{"formula": "HgSb₂Se₂Cl₂", "sg": "C2/m, monoclinic", "case": "+1.6% biaxial strain in the (001) plane", "xc": "DFT-r2SCAN", "remark": "without LO-TO splitting", "top optical phonon [cm⁻¹]": 215}
{"formula": "L10 TiAl", "case": "-3% uniaxial strain along [001]", "xc": "DFT (LDA)", "remark": "without LO-TO splitting", "top optical phonon [cm⁻¹]": 329}
{"formula": "NaInTe₂", "sg": "C2, monoclinic", "xc": "PET-MAD-S 1.6 (machine-learned potential)", "remark": "without LO-TO splitting", "top optical phonon [cm⁻¹]": 188}
{"formula": "SrZrN₂", "sg": "P4/nmm, tetragonal", "xc": "DFT-r2SCAN", "remark": "without LO-TO splitting", "top optical phonon [cm⁻¹]": 741}
{"formula": "RbCs2TeH", "sg": "P4/mmm", "xc": "DFT-PBEsol", "remark": "without LO-TO splitting", "top optical phonon [cm⁻¹]": 647}
{"formula": "ZrSe₂", "sg": "C2/m, monoclinic", "xc": "DFT-r2SCAN", "remark": "without LO-TO splitting", "top optical phonon [cm⁻¹]": 266}
{"formula": "ScGaAl₂N₄", "sg": "Cmmm, orthorhombic", "xc": "DFT-PBEsol", "remark": "without LO-TO splitting", "top optical phonon [cm⁻¹]": 734}
{"formula": "Pd₂AuCu₃", "sg": "P4/mmm, tetragonal", "xc": "EAM (force field)", "remark": "without LO-TO splitting", "top optical phonon [cm⁻¹]": 208}